DFT results

TaTi₃ (Fm3̄m) | DFT (LDA) (remark: doubtful: it includes the strain energy of another functional's geometry) | energy of mixing from Ta and Ti in the Im-3m structure: 9.033 meV/atom